Simulation summary

rev-vdW-DF2 with HSE06 band edges gives interstitial Pd in InAlP2 [P-4m2] (with the pure elements as reservoirs) (remark: a lower state may be missing; not checked against measurements) a formation energy with Fermi level in mid gap of 0.69 eV and a most stable charge with Fermi level in mid gap of 0.00 e. GGA-PBEsol predicts that the Ruddlesden-Popper phase Sr₅Ti₄O₁₃ with 1 Pb substituted for Sr in a cell of 2 formula units (zero stress, P1, axes of the ideal RP cell with a ≤ b) (remark: the same calculation in PBEsol on the r2SCAN+rVV10 structure missed its lab check) has an optical permittivity along a of 6.13, an optical permittivity along b of 6.05 and an optical permittivity along c of 5.95. r²SCAN+rVV10 predicts that NH₂/GaN(0001), H on 3/4 of the outermost Ga atoms (adsorbed as the whole molecule, 0.95 per square nanometre) (remark: not checked against measurements; the slab has an unscreened polarization field; at best metastable, as a reacted form is lower in r2SCAN+rVV10) has an adsorption energy (negative if bound) of -1.78 eV. r²SCAN ΔSCF on r²SCAN+rVV10 geometries predicts that an O atom (bonded to H and C, and to Pd of the surface) of intact adsorbed MeOH on clean (111) surface of palladium (at a coverage of 0.95/nm²) (remark: not checked against measurements) has a core-level O 1s binding-energy shift (relative to O bonded to H and C in gaseous MeOH, after adding the adsorbate-free surface's work function) of -1.21 eV, an initial-state part of the O 1s shift (relative to O bonded to H and C in gaseous MeOH, after adding the adsorbate-free surface's work function) of 2.10 eV and a final-state (screening) part of the O 1s shift (relative to O bonded to H and C in gaseous MeOH, after adding the adsorbate-free surface's work function) of -3.31 eV. LAK ΔSCF on r²SCAN geometries gives the O atom (of those within 4 Å) whose 1s level changes most at interstitial H (charge -1) in amorphous InGaZnO₄ (remark: not checked against measurements; a learned potential made the glass; some sites aren't minima in HSE06; some sites include a lasting rearrangement of the glass; most sites probably have a lower form) a scatter (1σ) of the core-level O 1s binding-energy shift (over 66 sites) of 0.45 eV. r2SCAN meta-GGA gives Cl substituting for Co at the Σ5 (310)[001] symmetric tilt grain boundary in fluorite CoSi2 (one solute atom per 0.89 nm²) (remark: not checked against measurements) a segregation energy from a substitutional site in bulk CoSi2 (negative if bound) (most stable site) of -0.60 eV. r²SCAN+rVV10 gives a shorted PbTiO₃-based FeCAP (P4mm phase, (001) orientation) with Cu(001) electrodes (17 cation layers with TiO₂ termination, fcc Cu coherently strained to the film in-plane, ideal abrupt interfaces, single domain, plane 1 at the tail-end interface of P) (remark: not checked against measurements; the electrode is strained by up to 8.7%) a mean cation Bader charge in cation plane 7 of 2.31 e, a mean cation Bader charge in cation plane 8 of 1.43 e, a mean cation Bader charge in cation plane 9 of 2.31 e, a mean cation Bader charge in cation plane 10 of 1.43 e, a mean cation Bader charge in cation plane 11 of 2.31 e and a mean cation Bader charge in cation plane 12 of 1.43 e. rev-vdW-DF2 predicts that an adlayer of Cp on Al/Cu-terminated θ-CuAl2(101) (surface cell area 1.88 nm²) (remark: not checked against measurements) has a mean formation energy per adsorbate (0.5 per nm², against CH4(g) and H2(g)) of 5.18 eV, a mean formation energy per adsorbate (1.1 per nm², against CH4(g) and H2(g)) of 5.21 eV, a mean formation energy per adsorbate (1.6 per nm², against CH4(g) and H2(g)) of 5.22 eV, a mean formation energy per adsorbate (2.1 per nm², against CH4(g) and H2(g)) of 5.24 eV, a mean formation energy per adsorbate (3.2 per nm², against CH4(g) and H2(g)) of 5.43 eV and a mean formation energy per adsorbate (4.3 per nm², against CH4(g) and H2(g)) of 5.58 eV. harmonic transition-state theory on optB88-vdW//rev-vdW-DF2 predicts that the surface reaction MoF₆_ads → MoF₅_ads + F_ads on Mo(321) with 5.4 × 10¹⁴ cm⁻² of preadsorbed CH₃ (surface cell area 1.11 nm²) (remark: the same calculation in rev-vdW-DF2 missed its lab check on clean surfaces' barriers; may be too fast, as any rise to the separated fragments isn't counted; further bonds break past the saddle) has a log10 of the reaction probability per collision from the gas (300 °C, if the layer doesn't block it) of 0.0. RPBE//r²SCAN+rVV10 gives the ligand transfer F* + SnCl2 → Cl* + SnFCl, which hands Cl to a top Zn atom (originally bonded to 4 F and 1 O) on fluorinated w-ZnO(101̄0) (11.9 F/nm²) (1.34 nm² surface cell) (remark: not checked against measurements; the surface is metastable, as it has a lower form) an energy of the most strongly bound state found (relative to the separated reactants) of -0.35 eV and a reaction energy (from the most strongly bound state found to the separated products) of 0.20 eV. r²SCAN+rVV10 predicts that ZnMe2 adsorbed on bare monoclinic HfO2(-111) (adsorbed as the whole molecule, 0.76 per square nanometre) has a deformation energy of the surface of 0.30 eV, a deformation energy of the adsorbate of 0.58 eV, an interaction energy of the deformed adsorbate and surface of -2.15 eV and a nonlocal dispersion term of the adsorption energy of -0.40 eV. r²SCAN+rVV10 predicts that the etch step (*NH)2(*O)Si(OH) + HF(g) + NH3(g) → (*NH)(*O)SiF(OH) + *NH2 + NH3(g) (HF breaking the Si-N back bond, with NH3 as the proton's relay) on amorphous Si2N2O with 1.7 NH2, 3.4 OH and 3.4 NH per nm² (at the Si that starts bonded to O at 1.62, O at 1.66, N at 1.70 and N at 1.73 Å, whose 1.73 Å bond breaks, 1.18 nm² cell) (remark: a proton is already shared or passed in the adsorbed state; one patch of a glass that a learned potential made; one site of one small amorphous model; the surface is metastable, as it has a lower form) has a zero-point correction to the activation barrier (from the adsorbed state) of 0.02 eV and a zero-point correction to the co-adsorption energy of both molecules before reaction of 0.22 eV.